First-principles data

Formula	Space group	Method	B$_0$ [GPa]
NiOTh	Cmcm	PBEsol	122